Task: estimate the HSE06 result for Pd13Sn2 [P-1, #2].
Answer: N(E) within ~0.4 eV of EF 0.627 states/eV per atom